[MS0] CaGeO3 (C2/c), (001) surface, 10.7 Å film: calculated E_gap = 3.37 eV
[HSE] GaAl₃PSb₃(11-20) (No. 160), d_slab = 6.4 Å: calculated E_gap = 0.69 eV